{"formula": "InGaZnO4 in the amorphous phase", "case": "H atom (neighbours In at 1.91 Å (which has 4 O), In at 1.95 Å (5 O); nearest O at 2.53 and 2.54 Å) at an O vacancy holding one H (charge +1; as H on metal; the missing O was bonded to 3 In and 1 Ga; nearest metals In at 1.9 Å, In at 2.1 Å, Ga at 2.4 Å, In at 2.4 Å and Ga at 3.3 Å)", "xc": "HSE06 on r²SCAN geometries", "remark": "such values missed their lab check, which had only other elements; a learned potential made the glass; includes a lasting rearrangement of the glass", "quadrupole coupling C_Q of ²H [MHz]": 0.059, "field-gradient asymmetry η": 0.21}